Calculated properties

Q: What does transition-state theory on rev-vdW-DF2//r2SCAN+rVV10 give for the reaction O-[C5H13O2Si]* + Hf(NMe2)4 → O-Hf(NMe2)3* + [C5H13O2Si]NMe2 (Hf(NMe2)4 = tetrakis(dimethylamido)hafnium) at a full inhibitor layer of trimethoxy(propyl)silane (bound by Si(nPr)(OMe)3 + H* → SiC5H13O2* + CH4O; 2.0 per nm²) on amorphous WO3 slab with a surface OH density of 4.1 per nm², modeling the native oxide on tungsten (10 Pa gas pressure, 1.46 nm² cell) (remark: not checked against measurements; from a constrained structure, not a true saddle; its electronic state is in doubt; one patch of a glass that a learned potential made; with estimated vibrations)?
A: The decadic logarithm of the rate coefficient in s⁻¹ for reaction out of the adsorbed state at 250 °C is -9.0.

Q: What does LAK give for La2Pd2In in P4/mbm (r2SCAN structure)?
A: The ρ₀λ product along a (constant mean free path approximation) is 18.9 ×10⁻¹⁶ Ω m², the ρ₀λ product along c (constant mean free path approximation) is 19.4 ×10⁻¹⁶ Ω m² and the ρλ product (constant mean free path, from the direction-averaged conductivity) is 19.1 ×10⁻¹⁶ Ω m².

Q: What does LAK on r2SCAN geometries give for a Ga atom (bonded to 5 O; to 6 O without the defect; 3.56 Å from the defect) at interstitial H (charge -1; as H on metal; nearest metals In at 1.8 Å, In at 2.5 Å, In at 2.9 Å, Zn at 3.3 Å and Zn at 3.5 Å) in amorphous phase of In-Ga-Zn-O with 4:1:1 cation stoichiometry (remark: such values missed their lab check; a learned potential made the glass; usually not the lowest form at this charge; includes a lasting rearrangement of the glass)?
A: The ⁷¹Ga NMR quadrupolar coupling parameter C_Q is -18.6 MHz.

Task: estimate the r²SCAN result for Te on Ge's site in diamond-cubic Ge in Fd-3m (at the measured lattice, charge +2).
Answer: average Bader charge of 4 Ge atoms 2.7 Å from the defect center 0.09 e and average Bader charge of 12 Ge atoms 4.1 Å from the defect center 0.01 e

Task: estimate the HISS + transition-state theory with a kT/h prefactor result for a two-Si-backed N dangling-bond trap near the Si3N4-on-Si(001) interface (0.0 Å into the Si from interface 2, total charge +1, reaction: among the atoms of N-H + H in a bond of the channel, a step that breaks Si-H and Si-H and forms Si-Si and N-H) (remark: one path at one site in one model; a more direct path may be much lower; the reactants have a lower arrangement; the same calculation in HSE06 missed its lab check).
Answer: log₁₀ of the forward reaction rate (s⁻¹) including zero-point energy at 125 °C 5.4 and log₁₀ of the forward reaction rate (s⁻¹) including zero-point energy at 400 °C 8.7

Q: What does scalar-relativistic r2SCAN give for a pair of neutral Al and K atoms in vacuum (sign convention: + for a positive K end, state: lowest found)?
A: The μ at 2.6 Å separation is 7.62 D and the μ at 2.8 Å separation is 6.03 D.

Task: estimate the HSE06 on r2SCAN+rVV10 geometries result for a slab model of the monoclinic Hf0.5Zr0.5O2 (110) surface (P21/c, free-standing, 4 cation layers) (Hf planes alternating with Zr planes, no capping or adsorbates) (remark: not checked against measurements; the k-mesh can miss a band edge).
Answer: electron affinity from the bulk CBM, averaged over both surfaces 1.46 eV

Task: estimate the r2SCAN+rVV10 result for the reaction Mo(NMe2)4 → C8H23MoN4* + H* (by C-H scission; Mo(NMe2)4 = tetrakis(dimethylamido)molybdenum) at a full inhibitor layer of (dimethylamino)trimethylsilane (bound by SiMe3(NMe2) → SiC5H14N* + ½ H2; 2.0 per nm²) on clean molybdenum (110) surface (supercell area of 1.54 nm²).
Answer: interatomic distance between the reacting carbon and hydrogen atoms at the transition state 1.74 Å, interatomic distance between the reacting hydrogen and molybdenum atoms at the transition state 1.93 Å and interatomic distance between the reacting carbon and molybdenum atoms at the transition state 2.66 Å

Q: What does rev-vdW-DF2 give for the bond scission of adsorbed CH2CH that gives C2H2* and H* on ruthenium (10-15) (remark: this method missed its lab check)?
A: The barrier height from the adsorbed reactant to the transition state is 0.32 eV.

Task: estimate the r²SCAN result for TaLiO3 in R3c (LiNbO3 prototype, isotropic in-plane tensile strain in (10-10), out-of-plane dimension relaxed).
Answer: through-thickness strain at 0.8% equibiaxial strain -0.4 %, through-thickness strain at 2% equibiaxial strain -1.0 % and through-thickness strain at 4% equibiaxial strain -1.8 %

Q: What does rev-vdW-DF2 give for AlCpCl adsorbed on Al/Rh-terminated RhAl(110) (remark: some starts fell apart, so it may be short-lived)?
A: The intra-adsorbate Al–Cl bond length is 2.14 Å.

Task: estimate the harmonic transition-state theory on r2SCAN+rVV10//rev-vdW-DF2 result for the surface reaction SiH(CH3)3_ads → SiH(CH3)2_ads + CH3_ads over Ni(111) (remark: the same calculation in rev-vdW-DF2 missed its lab check on barriers; it probably has a faster way to split).
Answer: log10(k_1/s⁻¹), forward step, T = 200 °C -0.6, log10(k_1/s⁻¹), forward step, T = 300 °C 1.4, log10(k_1/s⁻¹), forward step, T = 400 °C 2.9, log10 of the reverse rate coefficient in s⁻¹ per surface site at 300 °C, for unit coverages of the reacting species -8.4 and log10 γ at 300 °C, γ = reaction probability per gas-surface collision -9.6

Task: estimate the HSE06-D3(BJ) on r2SCAN+rVV10 geometries result for a three-layer WS2/MoS2/WS2 van der Waals heterostructure in the AbA CaC AcA configuration (listed from the bottom up) (site order bottom to top, uppercase = anion, coherently strained layers) (remark: not checked against measurements).
Answer: out-of-plane potential difference (top minus bottom, in vacuum) 49.0 mV and out-of-plane 2D polarisation (positive upwards) 0.434 pC/m

Q: What does r²SCAN give for a single H substituting for one O in amorphous In–Ga oxide of composition In:Ga = 1:2 (H attached to Ga at a distance of 1.58 Å, q = 0, no O closer to H than the one at 2.69 Å) (remark: a learned potential made the glass)?
A: The QTAIM charge of H is -0.41 e.

Task: estimate the HSE06 ΔSCF on r2SCAN+rVV10 geometries result for an O atom (in C7H12NOZr; bonded to H and Zr, and to Zr of the surface) of the adsorbed product of the step O-Zr(C5H5)(NMe2)2* + H2O → O-Zr(C5H5)(NMe2)(OH)* + HNMe2 (earlier: ZrCp(NMe2)3 binds at O-H and loses NMe2 as HNMe2) on hydroxylated monoclinic ZrO2(-111), with 4.5 bridging OH per nm² (coverage 0.75 per nm²) (remark: not checked against measurements; the product may have lower forms).
Answer: XPS chemical shift of O 1s vs. O bonded to 2 H in H2O(g) -3.23 eV

Q: What does r2SCAN with semicore states give for an O atom (bonded to 2 Ga and 1 Zn at 1.80 to 2.06 Å) in low-density amorphous InGaZnO4 (4.75 g/cm³) (undefected host, quenched structure no. 3) (remark: such values missed their lab check; a learned potential made the glass; the sign means little, as η is near 1)?
A: The C_Q(¹⁷O) is -4.12 MHz.

Task: estimate the PBE0-D3(BJ)//ωB97X-D3(BJ) result for the gas-phase ion-pair formation e⁻ + SiF(OH)2 → Si(OH)2⁺ + F⁻ + e⁻ (remark: not checked against measurements).
Answer: thermochemical threshold at 0 K 10.29 eV

Task: estimate the scalar-relativistic r2SCAN result for a pair of neutral Ni and Cs atoms in vacuum (lowest-lying state found, unrestricted orbitals).
Answer: expectation value of the total spin-squared operator S² at r = 1.3 Å 0.75, expectation value of the total spin-squared operator S² at r = 1.4 Å 0.75, expectation value of the total spin-squared operator S² at r = 1.5 Å 0.75, expectation value of the total spin-squared operator S² at r = 1.6 Å 0.75, expectation value of the total spin-squared operator S² at r = 1.8 Å 0.76 and expectation value of the total spin-squared operator S² at r = 2 Å 0.76

Q: What does HSE06 on r2SCAN+rVV10 geometries give for α-PbO2-type TiO2 with 1 La for Ti and 1 Cl for O in 8 formula units (lowest arrangement found, stress-free, space group P1) (remark: not checked against measurements; the α-PbO2-type cell is partly reconstructed; the α-PbO2-type cell's phonons weren't tested)?
A: The calculated band-gap energy is 3.95 eV.

Task: estimate the r2SCAN+rVV10 result for the removal of one surface atom as AlI2(g) on initially bare Al(111), after adsorbing 7.3 I per nm² (0.83 nm² cell) (remark: not checked against measurements; a rebuilt layer, which a real surface needn't reach; an upper bound).
Answer: minimum removal energy over the sites sampled, any ligands coming from the surface 2.23 eV

Task: estimate the rev-vdW-DF2 result for a parallel bilayer of SnSe2 on GaSe in AbbA AbC stacking (site order bottom to top, uppercase = anion, coherently strained layers) (remark: not checked against measurements).
Answer: out-of-plane potential difference (top minus bottom, in vacuum) -87.2 mV

Task: estimate the ωB97M-V//ωB97X-D3(BJ) result for gaseous MoCp2(OH) (name: bis(cyclopentadienyl)(hydroxo)molybdenum).
Answer: Mo 4d AO contribution to the excess-electron MO (optimized anion) 65 %, C 2p AO contribution to the excess-electron MO (optimized anion) 29 % and RMS radius of the excess-electron orbital in the relaxed anion 1.8 Å

Task: estimate the LDA result for wurtzite AlN co-doped with Ca (8.33% of cation sites) and Hf (8.33% of cation sites) ((0001)-oriented film at 0% biaxial strain, single Al40Ca4Hf4N48 special quasirandom structure, monodomain) (remark: not checked against measurements).
Answer: piezoelectric tensor component e33 1.91 C/m², piezoelectric tensor component e31 -0.71 C/m², piezoelectric tensor component e15 -0.38 C/m² and effective piezoelectric stress coefficient e31,f of a clamped film -1.57 C/m²

Q: What does r2SCAN molecular dynamics give for one impact of a neutral 15 eV Ar atom on NH2- and NH-terminated a-Si3N4 (rearranged structure) (incident along the normal, aimed at a point 0.1 Å from the middle of the widest gap between the top atoms, on a line that passes 1.87 Å from H 2.1 Å below the top and 0.54 Å from N 3.1 Å below the top, slab at 0 K, depths below the host's highest atom, negative above it) (remark: one trajectory, not a mean; a learned potential made the glass)?
A: The depth z of the projectile 1.3 fs into the simulation is -0.62 Å, the depth z of the projectile 8.8 fs into the simulation is 0.02 Å, the depth z of the projectile 16.3 fs into the simulation is 0.65 Å, the depth z of the projectile 25.3 fs into the simulation is 1.36 Å, the depth z of the projectile 29.8 fs into the simulation is 1.65 Å and the depth z of the projectile 38.8 fs into the simulation is 2.02 Å.

Q: What does ωB97M-V//PBE0-D3(BJ) give for the gas-phase reaction [Mg(iBu)2]2 → 2 Mg(iBu)2 (remark: not checked against measurements)?
A: The dissociation enthalpy at 298 K is 105.1 kJ/mol, the Gibbs free energy change of the reaction at 298 K and 1 bar is 46 kJ/mol, the Gibbs free energy change of the reaction at 500 K and 1 bar is 5 kJ/mol and the Gibbs free energy change of the reaction at 700 K and 1 bar is -35 kJ/mol.

Q: What does LAK on r2SCAN geometries give for a Ga atom (bonded to 4 O; 2.64 Å from the defect) at an O vacancy (charge +2; the missing O was bonded to 1 In and 3 Ga; nearest metals Ga at 2.2 Å, In at 2.3 Å, Ga at 2.5 Å, Ga at 2.6 Å and Ga at 3.0 Å) in amorphous phase of In-Ga-Zn-O with 1:3:2 cation stoichiometry (remark: such values missed their lab check; a learned potential made the glass)?
A: The ⁷¹Ga NMR quadrupolar coupling parameter C_Q is 30.1 MHz.

Task: estimate the LC-ωPBE-D3(BJ)/SMD//B3LYP-D4 with no outer waters result for the formation of [Co(HPO4)(H2O)5]⁺ and H2O from [Co(H2O)6]³⁺ and HPO4²⁻ in aqueous solution (ligand, in any protonation state: phosphate) (remark: the same calculation in ωB97M-V/SMD missed its lab check; the method's mean absolute error on like measurements is 8.8 log units).
Answer: log K for binding at 25 °C 27.1

Task: estimate the RPBE//rev-vdW-DF2 result for the dissociation step *CHC → *CH + *C on the (211) facet of Rh (remark: not checked against measurements).
Answer: reaction energy with each species adsorbed separately 0.09 eV

Task: estimate the HSE06 result for Ti-site Al (AlTi) in antiferrodistortive TiSrO3 (net charge +1, spin quantum number 1, approx. C1 local symmetry) (remark: some of the distortion may be the host's own).
Answer: N↑ − N↓ summed over all Al atoms -0.02 electrons, N↑ − N↓ summed over all O atoms 2.12 electrons, N↑ − N↓ summed over all Sr atoms -0.02 electrons and N↑ − N↓ summed over all Ti atoms -0.08 electrons

Q: What does r²SCAN give for wurtzite GaN doped with Ge (6.25% of cation sites), charge-compensated by cation vacancies (2.08% of cation sites) (zero stress, one Ga44Ge3N48 special quasirandom structure (SQS), single-domain) (remark: the same calculation in r2SCAN+rVV10 missed its lab check)?
A: The piezoelectric coefficient d33 is 2.6 pm/V, the piezoelectric coefficient d31 is -1.3 pm/V, the piezoelectric coefficient d15 is -3.0 pm/V and the effective piezoelectric coefficient d33,f of a clamped film along c is 1.94 pm/V.

Q: What does DD-r2SCAN give for substitutional C paired with H at an interstitial site (C_Si–H_i) in diamond cubic Si (spin magnetic moments of 1 and 0 μB in charge states 0 and -1, respectively)?
A: The configuration-coordinate difference ΔQ between the q = 0 and q = -1 equilibrium geometries is 1.24 amu^½ Å and the maximum ionic displacement between the 0 and -1 charge states is 0.16 Å.

Task: estimate the ωB97M-V/C-PCM//B3LYP-D4 result for the aqueous cleavage of the Si-O bond of SiH(SiH3)2-OH (a cluster model of silicon) by HF2⁻ (plus 3 explicit H2O, etchant conc. 1 M, proceeding associatively) (remark: this method missed its lab check).
Answer: ΔG of the reactant complex vs. separated reactants (25 °C) 21.7 kJ/mol, first transition-state Gibbs energy referenced to infinitely separated reactants (silicon–fluorine bond formation and 2 hydrogen transfers, 25 °C) 52.3 kJ/mol, relative Gibbs energy of the intermediate adduct (25 °C, separated reactants taken as zero) 30.5 kJ/mol, ΔG(TS2, Si–O cleavage + 2 H transfers) vs. separated reactants at 25 °C 49.8 kJ/mol and relative Gibbs energy of the post-reaction complex (25 °C, separated reactants as zero) 2.9 kJ/mol